Simulation summary

When Sc2Se2Te (space group Immm) (-1% equibiaxial strain in (001)) is calculated with DFT-r2SCAN, the electron effective mass m* is 0.58 mₑ.